Crystal & Symmetry & Case & Functional & Remark & Result \\
\hline
monoclinic HfO2 & - & osmium on the hafnium site (Os_{Hf}), net spin 3 μB at charge +1 and 2 μB at charge 0 & HISS & such barriers missed their lab check, and real ones can be far lower & Marcus capture barrier (electron capture at charge +1) 1.86 eV \\
amorphous In-Ga-Zn oxide (In:Ga:Zn = 4:2:3) & - & O atom (bonded to 3 In; 3.57 Å from the defect) at an O vacancy holding one H (charge -1; as H on metal; the missing O was bonded to 3 In and 1 Zn; nearest metals In at 1.9 Å, In at 2.2 Å, In at 2.2 Å, In at 2.4 Å and Zn at 2.9 Å) & HSE06 on r2SCAN geometries & such values missed their lab check; a learned potential made the glass; it may ionize in a larger cell; metals trap two of the electrons, and in HSE06 such forms are almost never as stable as charge +1 & quadrupole coupling C_Q of ¹⁷O 3.55 MHz \\
gas-phase ligand-exchange reaction MoCl4 + Si2H6 → MoHCl3 + SiH3SiH2Cl & - & - & transition-state theory with Eckart tunneling on ωB97M-V//ωB97X-D3(BJ) & not checked against measurements & log10 of the reaction probability per collision (100 °C, high-pressure limit) -17.4; log10 of the reaction probability per collision (200 °C, high-pressure limit) -14.7; log10 of the reaction probability per collision (300 °C, high-pressure limit) -13.0; log10 of the reaction probability per collision (400 °C, high-pressure limit) -11.7 \\
bare amorphous InGaZnO4 & - & Cl atom (in Cl2HSi; bonded to Si) of reacted SiHCl3 (split into Cl2HSi (on O and Zn) and Cl (on Ga)), coverage 0.86 per nm² & r2SCAN on r2SCAN+rVV10 geometries & one small patch, and a learned potential made the glass; other products may be lower & Bader charge of Cl (ground state) -0.73 e; Bader charge of Cl (with the core hole, counting its charge) 0.04 e; adsorbate's gain of Bader electrons with the core hole (which overstates the charge transfer) 0.14 \\
gas-phase reaction TeEtCl → TeCl + Et & - & - & a collision-limit estimate on CCSD(T)//PBE0-D3(BJ) & not checked against measurements; spin-orbit coupling is treated only roughly & log10 of an upper bound on the high-pressure rate constant in s⁻¹ (200 °C) -5.7; log10 of an upper bound on the high-pressure rate constant in s⁻¹ (300 °C) -1.5; log10 of an upper bound on the high-pressure rate constant in s⁻¹ (400 °C) 1.4 \\
H-terminated Si(111) with one H per top-layer Si atom & - & etch step (*Si)GeBr3 + HF(g) → *SiH + GeBr3F(g) (HF breaking the last Ge-Si back bond), 1.15 nm² cell & r2SCAN+rVV10 & this method missed its lab check on barriers; a lower path may exist & activation barrier (from the adsorbed state) 2.31 eV; transition-state energy (relative to the separated reactants) 2.04 eV; reverse barrier (from the adsorbed products) 2.07 eV \\
α-Al2O3 & R-3c & interstitial hydrogen (H_{i}), in its lowest form at each charge & hybrid DFT (HSE06) & not checked against measurements & change in formation energy at a hydrostatic volume change of -1.5% (charge -1, Fermi level at the valence band top) 125 meV; change in formation energy at a hydrostatic volume change of +1.5% (charge -1, Fermi level at the valence band top) -125 meV; change in formation energy at -2% biaxial strain in the (001) plane (charge -1, Fermi level at the valence band top) 505 meV; change in formation energy at +2% biaxial strain in the (001) plane (charge -1, Fermi level at the valence band top) -701 meV; change in formation energy at -1% strain under uniaxial stress along [100] in the most favourable orientation (charge -1, Fermi level at the valence band top) 84 meV; change in formation energy at +1% strain under uniaxial stress along [100] in the most favourable orientation (charge -1, Fermi level at the valence band top) -127 meV \\
(110) face of platinum & - & - & DFT-PBEsol & - & d-band centre of top-layer Pt relative to the Fermi level -2.26 eV \\
organosilicate glass (SiCOH) with CH3/Si = 1/3 (Si30C10O55H30 model) & - & reaction Si-CH3 + H2 → Si-H + CH4 of one molecule with one Si-CH3 bond, mean over 3 typical bonds & PBE0-D3(BJ) on r2SCAN+rVV10 geometries & the same calculation in r2SCAN+rVV10 missed its lab check on reaction energies; the glass is a bond-switching model & reaction energy (from the free gas and the empty glass, with the by-product removed to the gas, negative if favourable) -0.02 eV \\
GaN (P63mc) with Sn on 2.78% of the Ga sites (1.2×10²¹ cm⁻³) & - & periodic array of neutral dopants, at the undoped r2SCAN lattice, no spin-orbit coupling & HSE06 on r2SCAN geometries & this method missed its lab check & rise of the absorption edge (undoped host with as many electrons in rigid bands) 1.528 eV; optical effective mass (undoped host with as many electrons in rigid bands) 0.446 m_e; unscreened plasma energy (undoped host with as many electrons in rigid bands) 1.94 eV \\
Ag3Sb & Pmmn & r2SCAN structure, axes a < c < b & PBEsol + Boltzmann transport with a constant relaxation time & the same calculation in r2SCAN missed its lab check on Hall coefficients for a constant mean free path; a component's sign depends on the scattering that is assumed & ordinary weak-field Hall coefficient at 295 K (negative if electron-like) (field along a) -6.55 ×10⁻¹⁰ m³/C; ordinary weak-field Hall coefficient at 295 K (negative if electron-like) (field along b) -0.535 ×10⁻¹⁰ m³/C; ordinary weak-field Hall coefficient at 295 K (negative if electron-like) (field along c) -1.98 ×10⁻¹⁰ m³/C; ordinary weak-field Hall coefficient at 295 K (negative if electron-like) (averaged over directions) -3.02 ×10⁻¹⁰ m³/C \\
aqueous Ga(OH)2(H2O)-OGa(OH)2(H2O) + NH3 reaction (Ga–O cleavage, Ga2O3 cluster model) & - & 3 further explicit waters, etchant at 1 mol/L, a path on which the metal first binds the new group & LC-ωPBE-D3(BJ)/SMD//B3LYP-D4 & this method missed its lab check; the metal has fewer neighbors than in many solids, so may react far more easily than its film; the metal may hold too few waters; ωB97M-V's barriers on metals are below measured ones; forms with a further bridge, which can be much lower, were left out & Gibbs energy barrier at 25 °C (largest rise from the reactants or any minimum reached first) 40.5 kJ/mol; log10 of the Eyring rate per bond in s⁻¹ (25 °C, 1 mol/L of etchant) 5.7 \\
isolated neutral C–V atom pair & - & lowest electronic state found, spin-unrestricted & scalar-relativistic r2SCAN & - & expectation value of S² (0.8 Å apart) 3.76; expectation value of S² (0.9 Å apart) 3.76; expectation value of S² (1 Å apart) 0.94; expectation value of S² (1.1 Å apart) 0.86; expectation value of S² (1.2 Å apart) 0.87; expectation value of S² (1.3 Å apart) 0.92 \\
the reactant complex of the gas-phase ligand exchange TaF5 + Al(CH3)2Cl → TaClF4 + Al(CH3)2F & - & singlet & ωB97M-V//ωB97X-D3(BJ) & not checked against measurements & enthalpy at 298 K relative to the separated reactants -97.4 kJ/mol \\
TiN & Fm-3m & isolated [100] wire in vacuum, 0.48 nm in diameter,, 8 atoms per repeat, as Ti4N4 & DFT (r2SCAN) & - & mean change in bond length on relaxing from the ideal cut -2.6 %; largest distance between nuclei across the wire 3.0 Å \\
amorphous In-Ga-Zn oxide (In:Ga:Zn = 1:1:2) & - & O atom (neighbours Ga at 1.86 Å (which has 4 O), Zn at 1.93 Å (4 O), Zn at 1.98 Å (4 O), Zn at 2.27 Å (4 O); 2.73 Å from the defect) at an O vacancy (charge 0; the missing O was bonded to 1 Ga and 2 Zn; nearest metals Ga at 1.5 Å, Zn at 1.6 Å, Zn at 1.7 Å, Zn at 3.2 Å and Ga at 3.3 Å) & r2SCAN with half a core hole & such values missed their lab check; a learned potential made the glass & shift of the onset of the O K-edge absorption (relative to the same atom without the defect) 0.05 eV; shift of the centroid of the O K-edge absorption (relative to the same atom without the defect) -0.13 eV \\
gas-phase dissociation SnMeCl⁻ → SnMe + Cl⁻ & - & - & ωB97M-V//ωB97X-D3(BJ) & not checked against measurements & dissociation energy at 0 K 1.58 eV \\
rhombohedral LaAlO3 & - & interstitial hydrogen adjacent to a vacant lanthanum site (H_{i}–Va_{La}), in its lowest form at each charge & hybrid DFT (HSE06) & rough, as the host's stress is far from linear; it may have changed its form; not checked against measurements & change in formation energy at +1% strain under uniaxial stress along [100] in the most favourable orientation (charge -2, Fermi level at the valence band top) -73 meV \\
the aqueous cleavage of the Si-N bond of Si(NH2)2-NH in the ring Si(NH2)2NH(SiH2NH) (a cluster model of silicon nitride) by HF with H3O⁺ & - & 3 further explicit waters, etchant at 1 mol/L, its parts already together, associative path & r2SCAN-D4/SMD//B3LYP-D4 & this method missed its lab check; the change with temperature is unreliable; ωB97M-V's Si-N barriers are far below those from measured etch rates & log10 of the Eyring rate per bond in s⁻¹ (80 °C, 1 mol/L of preassociated etchant) 11.4 \\
clean MgO(100) surface & - & Hf atom (bonded to 4 Cl, and to O of the surface) of intact adsorbed HfCl4, coverage 0.71 per nm² & HSE06 ΔSCF on r2SCAN+rVV10 geometries & its lab check passed, but had no case like this; its calibration, in a metal, may not carry over; a bond of the surface opens; less sure, as electrons probably drifted into a level that the hole pulls down; less sure for a transition metal in a compound & core-level Hf 4f7/2 binding energy (from the vacuum level of the adsorbate-free surface, calibrated to one measured line) 21.79 eV \\
clean W(110) & - & reaction Mo(PhEt)2 → C16H19Mo* + H* (by C-H scission; Mo(PhEt)2 = bis(ethylbenzene)molybdenum) at a full inhibitor layer of pyridine (bound by pyridine → C5H4N* + ½ H2; 4.7 per nm²), less one molecule per cell,, 1.48 nm² cell, gas at 10 Pa & transition-state theory on optB88-vdW//r2SCAN+rVV10 & not checked against measurements; a spectator ligand has slipped on or left its metal; a structure isn't fully relaxed; assumes that the H is carried off; other bonds change too; the inhibitors move aside, over an unknown barrier; with estimated vibrations & log10 of the net rate per site in s⁻¹, ignoring competing reactions (150 °C) -0.2; log10 of the net rate per site in s⁻¹, ignoring competing reactions (250 °C) -0.6; log10 of the net rate per site in s⁻¹, ignoring competing reactions (350 °C) -0.9 \\
H-H bond scission in adsorbed H2 to give 2 H* on Ir(111) precovered by 13.6 F nm⁻² & - & 1.03 nm² cell & r2SCAN+rVV10//rev-vdW-DF2 & the same calculation in rev-vdW-DF2 missed its lab check on clean surfaces' barriers; it binds differently on the clean surface; the clean surface's value is doubtful & energy of the transition state less that on the clean surface, both relative to the gas -0.69 eV \\
free-standing (110) film of 16 cation layers cut from zinc blende (F-43m) AlN & - & indexed on a 4.4 × 4.4 × 4.4 Å cell, bare & LDA on r2SCAN+rVV10 geometries & not checked against measurements & surface energy (mean of both faces) 2.59 J/m2; energy relative to the bulk wurtzite (P63mc) phase 317.6 meV per cation; energy of the crystal that it was cut from relative to the bulk wurtzite (P63mc) phase 45.3 meV per cation; magnitude of the difference between its faces' vacuum levels 0.00 eV \\
FeB-type TiSi(010) / 4 atomic planes of hcp Ru(0001) / FeB-type TiSi(010) junction & - & listed from the bottom up, matched at 3:15:3 surface cells, strained by up to 2.1%, each crystal's close-packed rows turned from the last one's by 8° then 8° & DFT (r2SCAN) & an idealized interface; a lower structure may exist & interlayer spacing (between the Ru and the upper TiSi) 2.08 Å; shortest Ru-Si distance (between the Ru and the upper TiSi) 2.32 Å; shortest Ru-Ti distance (between the Ru and the upper TiSi) 2.33 Å \\